DFT (LDA) run on SnTe in No. 194 finished: calculated band gap = 0.00 eV [measured: SnTe (rock salt): band gap = 0.18 eV (300 K, direct)]
HISS run on Ni3Pd3AgBi in No. 38, spin polarisation off finished: density of states within about 0.4 eV of the Fermi level = 0.578 states/eV per atom
mTASK run on C14H20MnN2S10 in P-1 finished: net moment = 0.11 μB per atom
DFT (r2SCAN) run on TaTi2SiC4 in No. 156, (10-10)-plane biaxial strain: -1.5% finished: volume = 12.5 Å³ per atom